Relaxed structures from a DFT study of Sr in place of Pb at the 180° domain wall on (110) in tetragonal PbTiO3

They can include metastable forms and reference structures, such as a clean host or a free molecule. Learned potentials proposed many of the starting structures, and made any amorphous part.

The defect with the wall at one place (O132Pb43SrTi44), relaxed in r2SCAN+rVV10:
220
Lattice="8.2658 5.5229 0 -8.2658 5.5229 0 -0.0016 2.7615 30.3827" pbc="T T T"
O -2.077 2.48 0.032
O 2.055 2.48 0.033
O -2.078 8.002 0.034
O 2.055 8.002 0.034
Pb -0.286 1.225 1.429
O -4.061 3.877 1.402
Ti -2.261 3.941 1.368
O 0.071 3.878 1.404
Ti 1.871 3.942 1.368
O 4.205 3.878 1.402
Pb -4.418 6.748 1.43
Pb -0.286 6.748 1.427
Pb 3.846 6.747 1.428
O 0.071 9.4 1.403
Ti -2.262 9.464 1.368
Ti 1.871 9.463 1.368
O -1.941 2.524 2.775
O 2.191 2.524 2.776
O -6.083 5.292 2.756
O -1.951 5.292 2.757
O 2.182 5.292 2.758
O 6.315 5.293 2.756
O -1.942 8.048 2.776
O 2.191 8.047 2.776
O 0.095 1.149 4.115
Pb -4.5 3.927 4.132
Pb -0.368 3.927 4.131
Pb 3.765 3.927 4.132
Ti -6.394 6.683 4.145
O -4.037 6.671 4.116
Ti -2.261 6.683 4.145
O 0.095 6.672 4.116
Ti 1.872 6.683 4.145
O 4.228 6.672 4.116
Ti 6.005 6.683 4.145
Pb -0.368 9.45 4.131
O -1.946 2.522 5.535
O 2.187 2.521 5.535
O -6.078 5.283 5.517
O -1.945 5.283 5.518
O 2.187 5.283 5.518
O 6.32 5.283 5.517
O -1.946 8.044 5.535
O 2.187 8.044 5.535
Pb -0.368 1.165 6.921
O -4.038 3.91 6.936
Ti -2.261 3.921 6.907
O 0.095 3.91 6.937
Ti 1.872 3.921 6.907
O 4.228 3.91 6.937
Pb -4.501 6.688 6.921
Pb -0.368 6.688 6.92
Pb 3.765 6.688 6.921
Ti -2.261 9.444 6.907
O 0.095 9.433 6.936
Ti 1.871 9.444 6.907
O -1.951 2.531 8.296
O 2.183 2.531 8.295
O -6.075 5.286 8.276
O -1.942 5.285 8.278
O 2.191 5.286 8.277
O 6.323 5.286 8.277
O -1.951 8.053 8.295
O 2.182 8.054 8.294
O 0.071 1.118 9.649
Pb -4.421 3.982 9.623
Pb -0.286 3.984 9.623
Pb 3.847 3.983 9.622
O 0.071 6.641 9.649
O 4.205 6.641 9.65
Pb -0.287 9.506 9.624
O -4.061 6.641 9.65
Ti -6.396 6.7 9.684
Ti -2.262 6.701 9.684
Ti 1.87 6.702 9.685
Ti 6.004 6.701 9.685
O -6.212 5.244 11.02
O -2.079 5.245 11.023
O 2.053 5.244 11.02
O 6.187 5.244 11.021
O -2.108 2.482 11.084
O 2.026 2.482 11.083
O -2.108 8.006 11.083
O 2.027 8.006 11.082
Ti -1.923 3.939 12.419
Ti 2.21 3.939 12.418
Ti -1.924 9.462 12.419
Ti 2.211 9.463 12.422
O -0.125 3.879 12.454
O 4.008 3.879 12.451
Pb -8.029 6.743 12.481
Pb -3.901 6.745 12.476
Pb 0.237 6.745 12.482
Pb 4.364 6.745 12.478
O -0.125 9.402 12.453
O 4.01 9.402 12.454
O 1.89 2.525 13.825
O -2.236 5.292 13.813
O 1.899 5.292 13.809
O 6.03 5.292 13.81
O -2.246 8.046 13.825
O 1.894 8.046 13.824
O 6.02 8.046 13.828
O 1.903 10.816 13.809
Pb 0.324 3.924 15.189
Ti -6.058 6.684 15.2
O -4.28 6.675 15.177
Ti -1.925 6.683 15.19
O -0.149 6.679 15.164
Ti 2.208 6.679 15.199
O 3.986 6.671 15.176
Ti 6.341 6.68 15.19
Pb -3.826 9.447 15.19
Pb 0.315 9.447 15.189
Pb 4.444 9.447 15.186
O -0.148 12.191 15.164
O -2.237 5.293 16.58
O 1.88 5.289 16.572
O 1.897 8.049 16.583
O 6.033 8.047 16.587
O -6.382 8.05 16.581
O -2.244 8.05 16.581
O -2.247 10.813 16.573
O 1.893 10.814 16.574
Ti -1.917 9.437 17.949
O -0.15 9.436 17.946
Ti -1.925 3.914 17.95
O -0.154 3.914 18.025
Ti 2.208 3.915 17.984
Pb -3.822 6.682 17.961
Pb 0.316 6.679 17.96
Pb 4.443 6.669 17.963
O -4.285 9.437 17.968
Ti 2.212 9.437 17.963
O 3.983 9.436 17.971
Pb 0.317 12.196 17.961
O 1.899 5.304 19.33
O -6.367 8.052 19.334
O -2.235 8.052 19.336
O 1.875 8.059 19.343
O -2.234 10.823 19.334
O 1.877 10.819 19.339
O -2.227 5.277 19.356
O 6.038 8.074 19.358
Sr 0.138 3.915 20.718
O -0.153 6.609 20.718
Ti 2.208 6.643 20.718
Ti -6.058 6.711 20.718
O -4.282 6.678 20.718
Ti -1.924 6.68 20.718
O 3.984 6.674 20.718
Ti 6.342 6.673 20.718
Pb -3.824 9.437 20.718
Pb 0.328 9.438 20.717
Pb 4.41 9.438 20.717
O -0.152 12.264 20.717
O -2.227 5.277 22.079
O 1.9 5.301 22.103
O -6.368 8.05 22.102
O -2.236 8.051 22.1
O 1.875 8.057 22.094
O 6.037 8.074 22.077
O -2.234 10.823 22.102
O 1.877 10.817 22.096
O -0.155 3.912 23.41
Ti -1.925 3.916 23.485
Ti 2.207 3.916 23.451
Pb -3.823 6.686 23.473
Pb 0.316 6.682 23.475
Pb 4.443 6.673 23.473
O -4.285 9.434 23.467
Ti -1.917 9.438 23.486
O -0.15 9.434 23.49
Ti 2.212 9.439 23.472
O 3.983 9.434 23.464
Pb 0.317 12.199 23.475
O 6.032 8.045 24.846
O -2.237 5.291 24.856
O 1.881 5.288 24.862
O -6.383 8.049 24.853
O -2.245 8.048 24.854
O 1.896 8.047 24.853
O -2.248 10.811 24.864
O 1.893 10.812 24.862
Pb 0.323 3.927 26.246
Ti -6.059 6.686 26.236
Ti -1.926 6.685 26.245
Ti 2.207 6.681 26.236
Ti 6.34 6.681 26.244
Pb 0.315 9.45 26.245
Pb -3.828 9.45 26.245
Pb 4.443 9.451 26.249
O -4.281 6.673 26.259
O -0.149 6.678 26.27
O 3.985 6.67 26.259
O -0.149 12.19 26.27
O -2.236 5.291 27.623
O 1.899 5.29 27.625
O -6.376 8.046 27.609
O -2.246 8.046 27.61
O 1.893 8.044 27.611
O 6.019 8.046 27.606
O -2.236 10.815 27.627
O 1.903 10.815 27.627
Ti -1.924 3.941 29.015
O -0.126 3.877 28.981
Pb -3.904 6.75 28.958
Pb 0.234 6.75 28.954
Pb 4.362 6.751 28.957
O -4.258 9.4 28.984
O -0.126 9.4 28.982
O 4.009 9.4 28.981
Ti -6.057 9.464 29.017
Ti -1.925 9.464 29.015
Ti 2.209 9.464 29.013
Pb 0.234 12.27 28.954
O 6.156 8.002 30.348
O -6.242 8.002 30.35
O -2.11 8.003 30.351
O 2.025 8.003 30.352

The defect with the wall at one place (O132Pb43SrTi44), relaxed in r2SCAN+rVV10:
220
Lattice="8.2658 5.5229 0 -8.2658 5.5229 0 -0.0016 2.7615 30.3827" pbc="T T T"
O -2.074 2.48 0.035
O 2.059 2.479 0.038
O -2.076 8.003 0.035
O 2.059 8.003 0.036
Pb -0.286 1.223 1.433
O -4.058 3.877 1.402
Ti -2.26 3.94 1.37
O 0.075 3.877 1.406
Ti 1.873 3.941 1.371
O 4.206 3.878 1.406
Pb -4.413 6.748 1.43
Pb -0.286 6.748 1.433
Pb 3.852 6.748 1.429
O 0.076 9.401 1.405
Ti -2.26 9.464 1.374
Ti 1.875 9.464 1.371
O -1.94 2.523 2.777
O 2.197 2.523 2.781
O -6.08 5.292 2.761
O -1.95 5.291 2.761
O 2.186 5.292 2.764
O 6.312 5.292 2.761
O -1.943 8.045 2.776
O 2.196 8.046 2.777
O 0.098 1.145 4.116
Pb -4.489 3.925 4.145
Pb -0.373 3.925 4.142
Pb 3.772 3.926 4.137
Ti -6.391 6.68 4.142
O -4.036 6.671 4.128
O 0.098 6.679 4.116
Ti 1.875 6.684 4.142
O 4.23 6.675 4.128
Pb -0.366 9.448 4.141
Ti -2.258 6.679 4.152
Ti 6.008 6.686 4.152
O -1.933 2.528 5.532
O 2.183 2.524 5.541
O -6.069 5.29 5.524
O -1.93 5.289 5.524
O 2.186 5.293 5.532
O 6.322 5.291 5.527
O -1.947 8.049 5.535
O 2.194 8.05 5.533
Pb -0.366 1.151 6.913
O -4.031 3.913 6.918
Ti -2.258 3.914 6.937
Ti 1.875 3.914 6.902
O 4.232 3.913 6.923
Pb -4.493 6.67 6.914
Pb -0.366 6.679 6.912
Pb 3.772 6.683 6.915
Ti -2.262 9.438 6.914
O 0.099 9.436 6.898
Ti 1.866 9.437 6.901
O 0.104 3.913 6.977
O -1.949 2.527 8.284
O 2.178 2.552 8.31
O -6.082 5.301 8.285
O -1.95 5.302 8.283
O 2.177 5.277 8.308
O 6.339 5.294 8.292
O -1.926 8.058 8.293
O 2.185 8.052 8.288
O 0.102 1.22 9.668
Pb -4.492 3.913 9.67
Sr -0.188 3.915 9.669
Pb 3.806 3.913 9.669
Ti -2.258 6.644 9.669
O 0.102 6.609 9.668
Ti -6.392 6.673 9.669
O -4.034 6.675 9.669
Ti 1.874 6.679 9.669
O 4.231 6.679 9.669
Ti 6.007 6.71 9.669
Pb -0.378 9.436 9.669
O 2.178 2.553 11.028
O 2.177 5.278 11.03
O 6.338 5.296 11.047
O -1.926 8.059 11.044
O -1.949 2.529 11.052
O -6.082 5.301 11.053
O -1.95 5.303 11.055
O 2.184 8.053 11.05
O -4.032 3.914 12.418
Ti -2.258 3.915 12.4
O 0.104 3.914 12.36
Ti 1.874 3.914 12.436
Pb -4.494 6.669 12.424
Pb -0.367 6.679 12.427
Pb 3.772 6.682 12.424
Pb 7.899 6.673 12.426
O -4.034 9.437 12.415
Ti -2.262 9.437 12.423
O 0.099 9.437 12.44
Ti 1.866 9.437 12.436
O -1.931 5.29 13.813
O 2.186 5.293 13.806
O -6.084 8.047 13.797
O -1.947 8.049 13.803
O 2.193 8.05 13.805
O 6.332 8.051 13.804
O -1.944 10.814 13.811
O 2.197 10.813 13.813
Pb -0.374 3.924 15.196
Pb 3.771 3.925 15.2
Ti -6.392 6.68 15.195
O -4.036 6.671 15.209
Ti -2.258 6.679 15.186
O 0.097 6.679 15.22
Ti 1.874 6.684 15.196
O 4.229 6.675 15.209
Ti 6.008 6.685 15.185
Pb -0.366 9.447 15.197
Pb 3.776 9.447 15.193
O 0.097 12.19 15.22
O -1.951 5.291 16.575
O 2.185 5.292 16.573
O -6.071 8.046 16.556
O -1.944 8.045 16.56
O 2.195 8.046 16.56
O 6.325 8.047 16.559
O -1.955 10.816 16.576
O 2.184 10.815 16.576
O 0.074 3.877 17.931
Pb -4.414 6.749 17.907
Pb -0.286 6.75 17.903
Pb 3.851 6.749 17.908
O -4.061 9.4 17.931
O 0.075 9.4 17.932
O 4.206 9.4 17.934
Pb -0.286 12.269 17.904
Ti -2.261 3.941 17.966
Ti 1.872 3.94 17.966
Ti -2.261 9.464 17.962
Ti 1.874 9.464 17.965
O -6.208 8.002 19.299
O -2.077 8.002 19.301
O 2.058 8.003 19.301
O 6.19 8.002 19.3
O -2.105 5.241 19.366
O 2.027 5.241 19.364
O -2.106 10.764 19.366
O 2.028 10.764 19.366
O -4.255 6.639 20.735
O -0.122 6.639 20.736
O 4.011 6.638 20.735
Ti -6.055 6.703 20.701
Ti -1.921 6.703 20.701
Ti 2.211 6.703 20.701
Ti 6.345 6.702 20.701
O -0.122 12.161 20.736
Pb 0.234 3.988 20.761
Pb -3.897 9.509 20.761
Pb 0.235 9.51 20.759
Pb 4.368 9.509 20.762
O -2.242 5.285 22.109
O 1.891 5.285 22.108
O -6.366 8.053 22.089
O -2.233 8.053 22.09
O 1.9 8.052 22.09
O 6.033 8.053 22.089
O -2.241 10.808 22.109
O 1.892 10.808 22.108
O -0.146 3.909 23.448
O -4.279 9.432 23.449
O -0.146 9.431 23.449
O 3.986 9.432 23.449
Ti -1.923 3.922 23.478
Ti 2.21 3.922 23.478
Pb -3.816 6.689 23.464
Pb 0.317 6.69 23.464
Pb 4.45 6.69 23.464
Ti -1.922 9.445 23.479
Ti 2.21 9.445 23.478
Pb 0.317 12.213 23.464
O -6.371 8.043 24.85
O -2.238 8.043 24.85
O 6.028 8.042 24.849
O -2.238 5.281 24.869
O 1.895 5.281 24.869
O 1.895 8.043 24.85
O -2.238 10.804 24.869
O 1.895 10.804 24.869
Ti -6.056 6.684 26.24
Ti -1.923 6.683 26.241
Ti 2.21 6.684 26.241
Ti 6.343 6.683 26.24
Pb 0.317 3.928 26.255
O -4.279 6.67 26.27
O -0.146 6.67 26.271
O 3.987 6.67 26.27
Pb -3.816 9.451 26.254
Pb 0.317 9.451 26.254
Pb 4.45 9.451 26.254
O -0.146 12.193 26.27
O -2.233 5.291 27.629
O 1.9 5.291 27.63
O -6.374 8.047 27.61
O -2.241 8.047 27.61
O 1.891 8.046 27.611
O 6.024 8.046 27.61
O -2.233 10.814 27.629
O 1.901 10.814 27.63
Ti -1.921 3.94 29.019
O -0.122 3.877 28.983
Pb -3.898 6.748 28.956
Pb 0.235 6.748 28.957
Pb 4.369 6.748 28.957
O -4.255 9.4 28.984
O -0.122 9.401 28.983
O 4.01 9.401 28.984
Ti -6.055 9.464 29.019
Ti -1.921 9.465 29.019
Ti 2.211 9.465 29.019
Pb 0.235 12.271 28.958
O -6.238 8.003 30.353
O -2.105 8.004 30.354
O 2.027 8.004 30.356
O 6.16 8.003 30.354

The defect with the wall at one place (O132Pb43SrTi44), relaxed in r2SCAN+rVV10:
220
Lattice="8.2658 5.5229 0 -8.2658 5.5229 0 -0.0016 2.7615 30.3827" pbc="T T T"
O -2.077 2.479 0.034
O 2.056 2.479 0.034
O -2.077 8.002 0.034
O 2.055 8.002 0.034
Pb -0.286 1.223 1.433
O -4.061 3.877 1.403
Ti -2.261 3.94 1.369
O 0.072 3.877 1.403
Ti 1.871 3.94 1.37
O 4.205 3.877 1.404
Pb -4.419 6.746 1.433
Pb -0.285 6.746 1.433
Pb 3.848 6.746 1.433
O 0.072 9.4 1.404
Ti -2.261 9.463 1.37
Ti 1.872 9.463 1.37
O -1.942 2.523 2.778
O 2.191 2.523 2.777
O -6.084 5.291 2.758
O -1.951 5.291 2.758
O 2.182 5.291 2.758
O 6.316 5.291 2.759
O -1.942 8.046 2.779
O 2.191 8.046 2.777
O 0.095 1.147 4.117
Pb -4.501 3.925 4.136
Pb -0.369 3.925 4.137
Pb 3.765 3.926 4.135
Ti -6.394 6.681 4.148
O -4.038 6.67 4.117
Ti -2.261 6.681 4.148
O 0.095 6.67 4.117
Ti 1.872 6.681 4.148
O 4.228 6.67 4.117
Ti 6.005 6.682 4.148
Pb -0.368 9.448 4.135
O -1.946 2.52 5.537
O 2.187 2.519 5.537
O -6.08 5.281 5.519
O -1.946 5.281 5.519
O 2.187 5.281 5.519
O 6.321 5.281 5.52
O -1.945 8.043 5.539
O 2.186 8.043 5.536
Pb -0.368 1.166 6.924
O -4.041 3.909 6.934
Ti -2.267 3.92 6.911
O 0.095 3.908 6.94
Ti 1.872 3.918 6.91
O 4.228 3.908 6.938
Pb -4.503 6.685 6.926
Pb -0.368 6.684 6.924
Pb 3.763 6.686 6.925
Ti -2.262 9.442 6.909
O 0.096 9.431 6.944
Ti 1.873 9.442 6.91
O -1.954 2.528 8.295
O 2.184 2.53 8.298
O -6.076 5.286 8.278
O -1.945 5.287 8.277
O 2.192 5.282 8.278
O 6.325 5.284 8.282
O -1.949 8.054 8.301
O 2.183 8.05 8.296
Pb -4.439 3.978 9.648
Pb -0.283 3.982 9.621
Pb 3.834 3.978 9.624
Pb -0.29 9.503 9.616
O 0.07 1.123 9.651
O -4.062 6.642 9.658
O 0.07 6.635 9.65
O 4.204 6.637 9.657
Ti -6.397 6.694 9.693
Ti -2.263 6.697 9.687
Ti 1.87 6.703 9.691
Ti 6.003 6.702 9.686
O -6.22 5.238 11.021
O -2.082 5.242 11.02
O 2.057 5.241 11.024
O 6.2 5.246 11.029
O -2.113 2.484 11.082
O 2.031 2.48 11.086
O -2.099 8.002 11.091
O 2.022 8.005 11.08
Ti -1.92 3.939 12.415
O -0.123 3.877 12.439
Ti 2.206 3.94 12.429
Ti -1.93 9.463 12.416
O 4.009 3.876 12.467
Pb -8.033 6.749 12.477
Pb -3.908 6.745 12.481
Pb 0.234 6.743 12.475
Pb 4.348 6.763 12.479
O -0.129 9.397 12.52
O 4.006 9.397 12.46
Ti 2.199 9.466 12.456
O 1.874 2.523 13.829
O -2.222 5.296 13.808
O 1.887 5.289 13.813
O 1.905 8.039 13.815
O 6.033 8.04 13.82
O -2.231 8.062 13.844
O -2.212 10.791 13.833
O 1.913 10.82 13.804
Pb 0.33 3.922 15.187
Ti -6.065 6.649 15.194
O -4.281 6.671 15.168
Ti -1.929 6.679 15.19
O -0.149 6.743 15.166
Ti 2.202 6.715 15.192
O 3.986 6.673 15.166
Ti 6.337 6.683 15.19
Pb -3.854 9.449 15.185
Sr 0.137 9.444 15.194
Pb 4.445 9.448 15.189
O -0.15 12.133 15.169
O -2.235 5.297 16.575
O 1.878 5.291 16.57
O 1.9 8.046 16.581
O 6.033 8.044 16.582
O -6.386 8.051 16.577
O -2.224 8.067 16.561
O -2.226 10.796 16.553
O 1.896 10.821 16.576
Ti 2.211 3.915 17.945
O -4.283 9.436 17.947
O -0.155 9.436 17.889
Ti 2.205 9.439 17.923
O 3.979 9.436 17.948
Ti -1.918 3.914 17.956
O -0.151 3.913 17.969
Pb -3.822 6.671 17.959
Pb 0.315 6.672 17.962
Pb 4.443 6.683 17.96
Ti -1.926 9.437 17.957
Pb 0.314 12.203 17.961
O -2.249 5.294 19.335
O 1.891 5.295 19.334
O -6.376 8.056 19.336
O -2.239 8.054 19.33
O 1.877 8.057 19.335
O 6.016 8.057 19.337
O -2.239 10.82 19.328
O 1.878 10.816 19.335
Pb 0.31 3.914 20.716
Ti -6.056 6.674 20.71
O -4.285 6.674 20.709
Ti -1.922 6.674 20.719
O -0.153 6.669 20.72
Ti 2.21 6.679 20.71
O 3.981 6.677 20.708
Ti 6.344 6.678 20.719
Pb -3.826 9.437 20.718
Pb 0.318 9.438 20.715
Pb 4.434 9.438 20.712
O -0.153 12.204 20.72
O -2.248 5.295 22.097
O 1.891 5.296 22.098
O -6.377 8.054 22.096
O -2.25 8.055 22.092
O 1.885 8.056 22.094
O 6.016 8.055 22.096
O -2.248 10.818 22.094
O 1.887 10.816 22.097
Ti -1.923 3.915 23.481
O -0.154 3.911 23.475
Ti 2.213 3.915 23.478
Pb -3.824 6.678 23.474
Pb 0.312 6.677 23.472
Pb 4.442 6.679 23.474
O -4.284 9.434 23.473
Ti -1.921 9.438 23.481
O -0.154 9.434 23.474
Ti 2.211 9.438 23.482
O 3.98 9.434 23.476
Pb 0.312 12.203 23.472
O -2.246 5.289 24.862
O 1.888 5.289 24.862
O -6.374 8.046 24.853
O -2.241 8.046 24.851
O 1.891 8.046 24.852
O 6.024 8.046 24.852
O -2.245 10.812 24.86
O 1.888 10.812 24.862
Pb 0.312 3.926 26.247
Ti -6.059 6.683 26.243
Ti -1.926 6.682 26.243
Ti 2.207 6.682 26.243
Ti 6.34 6.682 26.243
Pb -3.822 9.45 26.249
Pb 0.311 9.45 26.249
Pb 4.443 9.449 26.249
O -4.282 6.671 26.266
O -0.149 6.671 26.267
O 3.984 6.671 26.266
O -0.149 12.194 26.267
O -2.233 5.29 27.626
O 1.9 5.29 27.626
O -6.376 8.045 27.611
O -2.244 8.045 27.61
O 1.889 8.045 27.61
O 6.022 8.044 27.61
O -2.234 10.813 27.625
O 1.899 10.813 27.626
Ti -1.924 3.94 29.017
O -0.125 3.876 28.983
Pb -3.902 6.749 28.959
Pb 0.231 6.749 28.959
Pb 4.364 6.749 28.96
O -4.258 9.399 28.983
O -0.125 9.398 28.983
O 4.008 9.398 28.983
Ti -6.057 9.463 29.017
Ti -1.924 9.463 29.017
Ti 2.209 9.463 29.017
Pb 0.232 12.272 28.959
O -6.241 8.001 30.352
O -2.109 8.001 30.351
O 2.024 8.001 30.352
O 6.157 8.001 30.352

The defect with the wall at one place (O132Pb43SrTi44), relaxed in r2SCAN+rVV10:
220
Lattice="8.2658 5.5229 0 -8.2658 5.5229 0 -0.0016 2.7615 30.3827" pbc="T T T"
O -2.082 2.476 0.037
O 2.05 2.476 0.037
O -2.082 7.999 0.037
O 2.05 7.999 0.037
Pb -0.288 1.23 1.422
O -4.067 3.873 1.403
Ti -2.267 3.941 1.368
O 0.066 3.873 1.403
Ti 1.866 3.942 1.369
O 4.2 3.873 1.403
Pb -4.423 6.753 1.422
Pb -0.288 6.753 1.422
Pb 3.843 6.753 1.422
O 0.066 9.396 1.404
Ti -2.267 9.464 1.368
Ti 1.866 9.464 1.369
O -1.948 2.52 2.777
O 2.185 2.521 2.778
O -6.091 5.288 2.763
O -1.958 5.288 2.762
O 2.175 5.288 2.762
O 6.308 5.287 2.764
O -1.947 8.044 2.779
O 2.185 8.044 2.778
O 0.091 1.147 4.125
Pb -4.501 3.926 4.137
Pb -0.368 3.926 4.138
Pb 3.765 3.926 4.136
Ti -6.397 6.681 4.142
O -4.041 6.67 4.124
Ti -2.264 6.681 4.141
O 0.092 6.67 4.125
Ti 1.869 6.681 4.142
O 4.225 6.67 4.124
Ti 6.002 6.682 4.141
Pb -0.368 9.449 4.136
O -1.947 2.521 5.536
O 2.187 2.521 5.536
O -6.076 5.288 5.526
O -1.942 5.288 5.526
O 2.191 5.288 5.526
O 6.324 5.289 5.529
O -1.947 8.043 5.539
O 2.186 8.044 5.537
Pb -0.369 1.155 6.905
O -4.037 3.91 6.91
Ti -2.269 3.913 6.907
O 0.098 3.91 6.91
Ti 1.866 3.914 6.907
O 4.231 3.91 6.912
Pb -4.503 6.676 6.905
Pb -0.369 6.675 6.905
Pb 3.763 6.676 6.905
Ti -2.267 9.436 6.907
O 0.098 9.433 6.916
Ti 1.866 9.436 6.908
O -1.943 2.529 8.292
O 2.192 2.531 8.293
O -6.076 5.296 8.29
O -1.945 5.298 8.287
O 2.19 5.296 8.289
O 6.326 5.293 8.295
O -1.938 8.056 8.299
O 2.191 8.053 8.294
O 0.096 1.154 9.699
Pb -4.502 3.913 9.68
Pb -0.362 3.913 9.673
Pb 3.764 3.913 9.676
Ti -6.393 6.675 9.674
O -4.037 6.673 9.699
Ti -2.261 6.672 9.672
O 0.096 6.671 9.699
Ti 1.873 6.674 9.674
O 4.229 6.674 9.699
Ti 6.005 6.676 9.672
Pb -0.367 9.435 9.669
O -1.946 2.529 11.049
O -1.945 5.295 11.046
O 2.193 5.296 11.049
O 2.192 2.526 11.053
O -6.082 5.296 11.052
O 6.326 5.299 11.06
O -1.942 8.048 11.062
O 2.184 8.049 11.056
O -4.055 3.915 12.42
Ti -2.259 3.912 12.444
O 0.072 3.914 12.403
Pb -4.442 6.667 12.389
Pb -0.291 6.659 12.379
Pb 3.823 6.675 12.389
Pb 7.975 6.686 12.377
O -4.054 9.437 12.436
Ti -2.259 9.434 12.443
Ti 1.869 3.912 12.456
O 0.078 9.436 12.474
Ti 1.873 9.435 12.462
O -2.077 5.304 13.806
O 2.032 5.298 13.813
O -6.235 8.057 13.819
O -2.043 8.085 13.841
O 2.051 8.061 13.821
O 6.187 8.052 13.81
O -2.042 10.794 13.837
O 2.051 10.817 13.816
Pb 0.268 3.91 15.245
Ti -6.057 6.647 15.185
O -4.253 6.681 15.214
Ti -1.915 6.667 15.18
O -0.118 6.716 15.223
Ti 2.209 6.701 15.185
O 4.013 6.671 15.214
Ti 6.351 6.68 15.179
Pb -3.918 9.433 15.24
Sr 0.067 9.435 15.182
Pb 4.369 9.433 15.242
O -0.118 12.159 15.223
O -2.231 5.294 16.578
O 1.89 5.286 16.575
O -6.376 8.062 16.577
O -2.215 8.074 16.564
O 1.905 8.052 16.581
O 6.034 8.056 16.578
O -2.214 10.799 16.562
O 1.904 10.819 16.579
O -0.146 3.913 17.935
Pb -3.82 6.671 17.942
Pb 0.315 6.678 17.943
Pb 4.447 6.679 17.941
O -4.276 9.436 17.918
O -0.146 9.436 17.89
Ti 2.198 9.436 17.916
O 3.982 9.436 17.915
Pb 0.315 12.195 17.944
Ti -1.92 3.913 17.955
Ti 2.211 3.914 17.951
Ti -1.921 9.436 17.955
O -2.245 5.29 19.337
O 1.897 5.291 19.338
O -6.369 8.059 19.337
O -2.236 8.055 19.334
O 1.885 8.059 19.338
O 6.021 8.059 19.336
O -2.236 10.817 19.335
O 1.885 10.813 19.339
Pb 0.315 3.914 20.722
Ti -6.053 6.672 20.704
O -4.284 6.673 20.716
Ti -1.921 6.674 20.713
O -0.152 6.67 20.725
Ti 2.212 6.68 20.704
O 3.982 6.677 20.717
Ti 6.345 6.677 20.713
Pb -3.821 9.437 20.722
Pb 0.321 9.437 20.713
Pb 4.437 9.436 20.713
O -0.153 12.203 20.725
O -2.25 5.295 22.099
O 1.888 5.296 22.1
O -6.38 8.056 22.097
O -2.25 8.056 22.095
O 1.885 8.056 22.098
O 6.014 8.057 22.096
O -2.249 10.819 22.099
O 1.886 10.818 22.101
Ti -1.925 3.914 23.478
O -0.155 3.912 23.473
Ti 2.211 3.914 23.477
Pb -3.825 6.677 23.467
Pb 0.311 6.676 23.465
Pb 4.44 6.677 23.467
O -4.286 9.435 23.473
Ti -1.922 9.437 23.48
O -0.154 9.435 23.476
Ti 2.21 9.437 23.48
O 3.979 9.435 23.476
Pb 0.311 12.201 23.465
O -2.248 5.289 24.863
O 1.886 5.289 24.864
O -6.376 8.049 24.855
O -2.244 8.048 24.854
O 1.89 8.048 24.856
O 6.022 8.048 24.854
O -2.247 10.812 24.863
O 1.886 10.812 24.865
Pb 0.309 3.926 26.242
Ti -6.062 6.683 26.24
Ti -1.929 6.682 26.24
Ti 2.203 6.682 26.241
Ti 6.336 6.683 26.24
Pb -3.825 9.449 26.244
Pb 0.308 9.449 26.244
Pb 4.441 9.449 26.244
O -4.285 6.672 26.269
O -0.152 6.672 26.269
O 3.981 6.672 26.269
O -0.152 12.195 26.27
O -2.237 5.29 27.628
O 1.895 5.29 27.628
O -6.381 8.044 27.613
O -2.248 8.045 27.612
O 1.885 8.044 27.613
O 6.017 8.044 27.613
O -2.238 10.813 27.628
O 1.896 10.814 27.629
Ti -1.93 3.942 29.014
O -0.13 3.875 28.987
Pb -3.908 6.752 28.954
Pb 0.225 6.751 28.954
Pb 4.358 6.751 28.954
O -4.263 9.398 28.987
O -0.13 9.398 28.987
O 4.003 9.398 28.987
Ti -6.063 9.464 29.014
Ti -1.93 9.464 29.014
Ti 2.203 9.464 29.014
Pb 0.226 12.274 28.954
O -6.248 8.001 30.354
O -2.115 8.001 30.354
O 2.018 8.001 30.354
O 6.151 8.001 30.355
